DFT results

Crystal	Space group	System	Theory	Result
AgGaTeSe	I212121, #24	-	the RPA on the bulk modulus (on r2SCAN's orbitals)	B0 (RPA) 52.9 GPa
Ba2V2O7	P-1, #2	-	DFT (r2SCAN)	incompressibility 47 GPa
LaCo3SiB	P6/mmm, #191	-	DFT (r2SCAN)	density 7.74 g cm⁻³; decomposition energy (negative if stable) 55 meV atom⁻¹; atomization energy per atom 5.23 eV/atom; total DOS at the Fermi energy 0.33 per eV per atom
Mo15Se19	P63/m	-	DFT (r2SCAN)	density 6.17 g cm⁻³; decomposition energy (negative if stable) 47 meV atom⁻¹; atomization energy per atom 4.48 eV/atom; total DOS at the Fermi energy 0.50 per eV per atom
Ti2CrPd	Fm-3m, #225	-	DFT (r2SCAN)	G-modulus 63 GPa; elastic modulus 169 GPa
Ba2CaMoO6	Fm-3m	(110) surface	DFT (r2SCAN)	E_surf 1.00 J/m2
ZnAl2GeN4	Pmn21, #31	-	DFT (r2SCAN)	atomic volume 10.9 Å³/atom
Cs2LiBr3	Cmcm	-	hybrid DFT (HSE06)	calculated direct band gap 5.68 eV; calculated band gap with SOC 5.53 eV
CdBeS2	Pna21	-	hybrid DFT (HSE06)	calculated direct band gap 3.63 eV; calculated band gap with SOC 3.62 eV
CePa2O7	Immm, #71	-	hybrid DFT (HSE06)	magnetic moment per atom 0.00 μ_B/atom
Hf3SnO8	P2, #3	-	G0W0@r2SCAN, before the exciton	calculated G0W0 band gap without excitonic effects 6.07 eV
RbYMnWO6	P21, #4	-	DFT (r2SCAN)	calculated band gap Eg 1.85 eV